Computed values

Task: estimate the r²SCAN+U result for cubic MgNiO$_{2}$ (Fd$\bar{3}$m, no. 227).
Answer: formation energy -2.1 eV per atom